{"compound": "ScTaRu₂", "space_group": "P4/mmm", "system": "99Ru Mössbauer spectroscopy", "method": "DFT (r2SCAN)", "Ru isomer shift δ (vs. Ru metal) [mm/s]": -0.06, "signed quadrupole coupling constant (QCC) of Ru [mm/s]": 0.05, "principal EFG component V_zz at the Ru site [×10²¹ V/m²]": 0.64, "Ru-site field-gradient asymmetry parameter": 0.00}
{"compound": "Sc₅RuIn₂", "space_group": "Pbam", "system": "99Ru Mössbauer spectroscopy", "method": "DFT (r2SCAN)", "Ru isomer shift δ (vs. Ru metal) [mm/s]": 0.18, "signed quadrupole coupling constant (QCC) of Ru [mm/s]": -0.76, "principal EFG component V_zz at the Ru site [×10²¹ V/m²]": -9.85, "Ru-site field-gradient asymmetry parameter": 0.48}
{"compound": "Ta₄Ru₂N", "space_group": "Fd-3m", "system": "99Ru Mössbauer spectroscopy", "method": "DFT (r2SCAN)", "Ru isomer shift δ (vs. Ru metal) [mm/s]": 0.10, "signed quadrupole coupling constant (QCC) of Ru [mm/s]": 0.27, "principal EFG component V_zz at the Ru site [×10²¹ V/m²]": 3.49, "Ru-site field-gradient asymmetry parameter": 0.00}
{"compound": "CaCu3Ga2Ru2O12", "space_group": "C2/m", "system": "99Ru Mössbauer spectrum", "method": "DFT (r2SCAN)", "Ru isomer shift δ (vs. Ru metal) [mm/s]": -0.03, "signed quadrupole coupling constant (QCC) of Ru [mm/s]": 0.30, "principal EFG component V_zz at the Ru site [×10²¹ V/m²]": 3.88, "Ru-site field-gradient asymmetry parameter": 0.12}
{"compound": "La₃RuPd₂", "space_group": "Cmmm", "system": "99Ru Mössbauer spectroscopy", "method": "DFT (r2SCAN)", "Ru isomer shift δ (vs. Ru metal) [mm/s]": 0.05, "signed quadrupole coupling constant (QCC) of Ru [mm/s]": -0.16, "principal EFG component V_zz at the Ru site [×10²¹ V/m²]": -2.04, "Ru-site field-gradient asymmetry parameter": 0.71}
{"compound": "YRuB₄", "space_group": "Pbam", "system": "99Ru Mössbauer spectroscopy", "method": "DFT (r2SCAN)", "Ru isomer shift δ (vs. Ru metal) [mm/s]": -0.24, "signed quadrupole coupling constant (QCC) of Ru [mm/s]": 0.41, "principal EFG component V_zz at the Ru site [×10²¹ V/m²]": 5.27, "Ru-site field-gradient asymmetry parameter": 0.46}
{"compound": "Hf₃RuIr₂", "space_group": "Cmmm", "system": "99Ru Mössbauer spectroscopy", "method": "DFT (r2SCAN)", "Ru isomer shift δ (vs. Ru metal) [mm/s]": -0.13, "signed quadrupole coupling constant (QCC) of Ru [mm/s]": -0.14, "principal EFG component V_zz at the Ru site [×10²¹ V/m²]": -1.78, "Ru-site field-gradient asymmetry parameter": 0.07}
{"compound": "Mn₆CoRu", "space_group": "Cmmm", "system": "99Ru Mössbauer spectroscopy", "method": "DFT (r2SCAN)", "Ru isomer shift δ (vs. Ru metal) [mm/s]": -0.12, "signed quadrupole coupling constant (QCC) of Ru [mm/s]": 0.06, "principal EFG component V_zz at the Ru site [×10²¹ V/m²]": 0.79, "Ru-site field-gradient asymmetry parameter": 0.04}
{"compound": "Sc₃RuPt₂Ga₃", "space_group": "P-62m", "system": "99Ru Mössbauer spectroscopy", "method": "DFT (r2SCAN)", "Ru isomer shift δ (vs. Ru metal) [mm/s]": -0.37, "signed quadrupole coupling constant (QCC) of Ru [mm/s]": 0.84, "principal EFG component V_zz at the Ru site [×10²¹ V/m²]": 10.8, "Ru-site field-gradient asymmetry parameter": 0.00}
{"compound": "Ti₂Nb₆Ru", "space_group": "C2/m", "system": "99Ru Mössbauer spectroscopy", "method": "DFT (r2SCAN)", "Ru isomer shift δ (vs. Ru metal) [mm/s]": 0.08, "signed quadrupole coupling constant (QCC) of Ru [mm/s]": 0.46, "principal EFG component V_zz at the Ru site [×10²¹ V/m²]": 5.93, "Ru-site field-gradient asymmetry parameter": 0.73}
{"compound": "Hf₂RuPdSb₂", "space_group": "I-42d", "system": "99Ru Mössbauer spectroscopy", "method": "DFT (r2SCAN)", "Ru isomer shift δ (vs. Ru metal) [mm/s]": -0.32, "signed quadrupole coupling constant (QCC) of Ru [mm/s]": 0.03, "principal EFG component V_zz at the Ru site [×10²¹ V/m²]": 0.43, "Ru-site field-gradient asymmetry parameter": 0.00}
{"compound": "Ca₂CuRuO₆", "space_group": "C2", "system": "99Ru Mössbauer spectroscopy", "method": "DFT (r2SCAN)", "Ru isomer shift δ (vs. Ru metal) [mm/s]": 0.14, "signed quadrupole coupling constant (QCC) of Ru [mm/s]": 0.21, "principal EFG component V_zz at the Ru site [×10²¹ V/m²]": 2.73, "Ru-site field-gradient asymmetry parameter": 0.16}